First-principles data

Task: estimate the HSE06 on r²SCAN geometries result for diamond:B (Fd-3m host, 0.781% B occupancy of the C sites, 1.4×10²¹ dopants per cm³) (periodic array of neutral dopants, at the undoped r2SCAN lattice, no spin-orbit coupling) (remark: not checked against measurements).
Answer: band velocity renormalization v/v_undoped at the Fermi surface (corrected for Brillouin-zone folding) 0.98, spectral weight of the unfolded band at the Fermi surface 90 %, proportion of the band's wavefunction weight on B sites at E = EF 3.9 % and percentage contribution of the replaced atom to the undoped band at the Fermi level 0.8 %

Q: What does PBEsol on HSE06 geometries give for a vacancy–Ti defect pair (V_O–Ti_Mg) in B1 MgO (charge +1, spin 1/2, about C2v symmetry, nucleus: O with 1 Ti at 2.01 Å and 5 Mg at 2.14 to 2.22 Å, 2.01 Å from the atom with the most spin, mean of 2 alike)?
A: The ¹⁷O isotropic hyperfine coupling constant is 2.58 MHz, the ¹⁷O anisotropic hfi parameter (A∥ − a)/2 is -0.56 MHz, the e²qQ/h for ¹⁷O is -0.46 MHz and the Voronoi atomic spin population ρ is -0.006 electrons.

Task: estimate the r²SCAN result for an O atom (bonded to 3 Ga; 2.81 Å from the defect) at an O vacancy (charge +2; the missing O was bonded to 3 Ga; nearest metals Ga at 1.7 Å, Ga at 2.4 Å, Ga at 2.7 Å, Ga at 2.9 Å and Ga at 3.2 Å) in amorphous Ga-Zn-O with Ga:Zn = 5:1 (remark: such values missed their lab check; a learned potential made the glass).
Answer: oxygen-17 quadrupolar coupling C_Q 5.24 MHz and quadrupole asymmetry parameter η 0.53

Task: estimate the PBE0-D3(BJ) on r²SCAN+rVV10 geometries result for the reaction Si-H + H2S → Si-SH + H2 of one molecule with one Si-H bond in a-SiC:H with 42 at.% H (modeled as Si40C44H60) (at one 1.48 Å bond picked as typical, with the attacked Si bonded to 1 H, 1 C and 2 Si, and the leaving H to 1 Si) (remark: not checked against measurements; the glass is a bond-switching model).
Answer: E(pre-reaction complex) − E(empty glass) − E(free molecule) -0.10 eV

Task: estimate the DD-r²SCAN result for a Tc dopant on a Sn site (Tc_Sn) in rutile SnO2 (net spin 1 μB at charge +2 and 2 μB at charge +1) (remark: such values missed their lab check).
Answer: luminescence band width at 0 K for capture of an electron by the defect with charge +2 0.51 eV

Task: estimate the r²SCAN+rVV10 + harmonic transition-state theory on rescaled rev-vdW-DF2 geometries and vibrations result for inward hopping of Cl at the Cu (111) facet (2.0 Cl atoms/nm², from its most stable site on the surface to that 2.15 to 4.3 Å deep) (remark: not checked against measurements; a whole plane shifted sideways, so it may depend on the slab's size; the saddle leads to a state with a displaced host atom).
Answer: log10 k (k in s⁻¹) at 200 °C -45.7, log10 k (k in s⁻¹) at 300 °C -35.7 and log10 k (k in s⁻¹) at 400 °C -28.6

Q: What does PBE0-D3(BJ)//ωB97X-D3(BJ) give for an intermediate in the gas-phase ligand metathesis ZrF4 + SiH2Cl2 → ZrHF3 + SiHCl2F (singlet, with both the old and the new bonds) (remark: not checked against measurements)?
A: The H_rel (298 K, separated reactants as zero) is 66.1 kJ/mol.

Q: What does PBEsol on r²SCAN geometries give for a vanadium dopant on a Ti site in Ti2N [P4_2/mnm] (remark: not checked against measurements)?
A: The dissolution energy of V with elemental bulk V and Ti as reference states is 0.64 eV.

Task: estimate the GGA-PBEsol result for a Si–P defect pair (Si_Ge–P_Ge) in Ge-I (at the measured lattice, charge +1, C3v symmetry, local vibrational mode: the 2nd highest of 3, 2-fold degenerate).
Answer: harmonic mode frequency ω (64-site supercell, Brillouin zone sampled at one point) 376 cm-1

Q: What does RPBE//r²SCAN+rVV10 give for the etch step *ZrF2 + *O + HF(g) + HF(g) → *ZrF2-F + *O-H + HF(g) (HF splitting its H-F bond over ZrF2 and O, with a second HF as the proton's relay) on fluorinated monoclinic ZrO2(001), with 7.5 bridging F per nm² (1.07 nm² cell) (remark: not checked against measurements; no saddle was found; the barrier from the intact adsorbed state is unknown)?
A: The overall reaction barrier, taken as the greatest climb from any state to a later one on the energy profile including desorption is 0.31 eV.

Q: What does r²SCAN+rVV10 give for an isolated slab with 6 metal-atom layers built from bulk ferroelectric Pca21 HfO2 in the (100) orientation (polar axis c, 1×2 cell, bare, doped with 2 Lu for Hf and 1 O vacancy per 51 Å² cell, dopants in the middle layers) (remark: not checked against measurements; the doped film is only metastable)?
A: The mean effective co-ordination number of lutetium is 5.85, the mean Lu bond distance is 2.170 Å, the average Bader charge of Lu is 2.09 e, the minimum Lu–Lu separation is 3.70 Å, the minimum distance r_min from Lu to the O vacancy site is 2.16 Å and the average change in bond vectors far from the dopants is 0.12 Å.

Task: estimate the PBEsol on HSE06 geometries result for a Sc dopant on a Hf site (Sc_Hf) in hafnon (HfSiO4) (charge 0, spin 1/2, about C1 symmetry, nucleus: O with 1 Si at 1.59 Å, 1 Hf at 2.16 Å and 1 Sc at 2.31 Å, 2.52 Å from the atom with the most spin) (remark: a lower, rearranged state exists).
Answer: ¹⁷O isotropic hyperfine coupling constant -3.50 MHz, ¹⁷O anisotropic hfi parameter (A∥ − a)/2 -10.1 MHz, e²qQ/h for ¹⁷O 2.97 MHz and Voronoi atomic spin population ρ 0.063 electrons

Q: What does G0W0@ωB97X-D3(BJ)//ωB97X-D3(BJ) give for gaseous Rh(CO)(PH3) (name: carbonyl(phosphine)rhodium) (remark: not checked against measurements)?
A: The BE of occupied level 7 (levels counted from the highest, degeneracies grouped) is 9.3 eV, the BE of occupied level 8 (levels counted from the highest, degeneracies grouped) is 11.7 eV, the BE of occupied level 9 (levels counted from the highest, degeneracies grouped) is 14.6 eV, the BE of occupied level 10 (levels counted from the highest, degeneracies grouped) is 15.4 eV, the BE of occupied level 11 (levels counted from the highest, degeneracies grouped) is 15.6 eV and the BE of occupied level 12 (levels counted from the highest, degeneracies grouped) is 18.6 eV.

Task: estimate the r²SCAN+rVV10 result for the band of the bend of OH bonded to Si (the lower in wavenumber of 2 such; one mode per cell) at the reacting site after the step O-HfI3* + H2S → O-HfI2(SH)* + HI (earlier: HfI4 binds at O-H and loses I as HI) on hydroxylated (101) face of α-cristobalite SiO2 with 4.9 OH nm⁻² present as single silanols (1.6 nm² cell) (remark: not checked against measurements; the product may have lower forms).
Answer: infrared intensity per cell for polarization perpendicular to the surface 88 km/mol

Task: estimate the HSE06 on r²SCAN geometries result for an O atom (bonded to 1 In and 2 Zn; 2.75 Å from the defect) at an O vacancy holding one H (charge -1; as H on metal; the missing O was bonded to 1 In, 1 Ga and 2 Zn; nearest metals Ga at 1.7 Å, Zn at 1.9 Å, In at 2.1 Å, Zn at 2.2 Å and Zn at 3.4 Å) in amorphous phase of InGaZnO4 (270 K/ps quench) (remark: such values missed their lab check; a learned potential made the glass; metals trap two of the electrons, and in HSE06 such forms are almost never as stable as charge +1).
Answer: oxygen-17 quadrupolar coupling C_Q 3.00 MHz

Task: estimate the HSE06 on r²SCAN+rVV10 geometries result for wurtzite-structure ZnO containing 16.7 at.% sodium and 16.7 at.% gallium relative to total cations (stress-free, one quasi-random Zn32Na8Ga8O48 cell, lowest unconstrained path found for polarization reversal in 48 formula units) (remark: not checked against measurements).
Answer: polarization reversal barrier 39.1 meV per formula unit

Q: What does r²SCAN+rVV10 on rescaled rev-vdW-DF2 geometries give for one Ir atom filling a single Al vacancy 4.2 Å beneath the Al/Ru-terminated (110) facet of RuAl (remark: the same calculation in rev-vdW-DF2 missed its lab check on pure metals; the slab may have a lower magnetic state)?
A: The reaction energy ΔE for host + Ir(s) → Ir-substituted host + Al(s) is 2.25 eV.

Task: estimate the GGA-PBEsol result for wurtzite-structure GaN containing 4.17 at.% lithium and 4.17 at.% tantalum relative to total cations (stress-free, one quasi-random Ga44Li2Ta2N48 cell) (remark: the same calculation in r2SCAN+rVV10 missed its lab check).
Answer: ion-clamped dielectric constant perpendicular to c 5.99 and εzz^∞ (z ∥ c) 6.23

Q: What does HSE06 on r²SCAN geometries give for an O atom (bonded to 3 Ga; 2.39 Å from the defect) at an O vacancy holding one H (charge +1; as H on metal; the missing O was bonded to 4 Ga; nearest metals Ga at 1.9 Å, Ga at 2.1 Å, Ga at 2.5 Å, Ga at 2.7 Å and Ga at 3.0 Å) in amorphous In-Ga oxide (In:Ga = 1:5) (remark: such values missed their lab check; a learned potential made the glass; the structure isn't a minimum in HSE06; includes a lasting rearrangement of the glass)?
A: The oxygen-17 quadrupolar coupling C_Q is 5.79 MHz.

Task: estimate the ωB97X-D3(BJ) result for gaseous YCl2(NMe2)⁻ (doublet, anion of: dichloro(dimethylamido)yttrium).
Answer: zero point energy (ZPE) 2.247 eV

Task: estimate the HSE result for In on As's site near the interface of HfO2 on In-terminated InAs(001) (8.2 Å into the InAs from interface 1, the upper cation-terminated (001) face of InAs against HfO2, at a site bonded to 4 In) (remark: one site in one model).
Answer: spin-only total magnetic moment of the supercell, charge state -2 0.00 μB, In–In bond length, the shortest bond of the In atom, in charge state -2 2.665 Å and IAO charge of the In atom, charge state -2 -0.40 e

Task: estimate the PBEsol on HSE06 geometries result for an O vacancy with 2 N in place of 2 O beside it (charge +2; 0.6 Å into the amorphous In2O3 from the interface; nearest its centre are Hf at 1.5 Å, N at 1.9 Å and N at 1.9 Å) in a stack of a-HfO2 on a-In2O3 (remark: atoms' shifts narrowly missed their lab check; one small model of the interface; includes a wider rearrangement of the stack).
Answer: defect-induced initial-state O 1s binding-energy shift for one atom 2.7 Å from the defect center (higher-valued of 2 site types at that distance) 1.73 eV, initial-state In 3d BE with the defect minus that without it, for one atom 2.9 Å from the defect center 0.49 eV, initial-state In 3d BE with the defect minus that without it, for one atom 3.3 Å from the defect center -0.09 eV, initial-state O 1s BE shift due to the defect for the atom with the lower of 2 distinct values 3.4 Å from its center 0.00 eV, defect-induced initial-state O 1s binding-energy shift for one atom 3.4 Å from the defect center (higher-valued of 2 site types at that distance) 0.38 eV and initial-state Hf 4f BE with the defect minus that without it, for one atom 3.4 Å from the defect center 0.16 eV

Q: What does HSE06 on r²SCAN geometries give for an O atom (bonded to 2 In and 2 Zn at 1.98 to 2.12 Å) in amorphous In-Zn-O with In:Zn = 1:3 (defect-free, quenched sample 5) (remark: such values missed their lab check; a learned potential made the glass)?
A: The oxygen-17 quadrupolar coupling C_Q is -2.31 MHz.

Task: estimate the HSE06 on r²SCAN+rVV10 geometries result for a bilayer of GaSe-type Ga2SeTe (Se-Ga-Ga-Te from the bottom) on GaSe-type Ga2SeTe (Te-Ga-Ga-Se from the bottom) in AbbA CbbC stacking (sites lettered from the bottom, anions in capitals) (remark: not checked against measurements).
Answer: theoretical bandgap energy 1.77 eV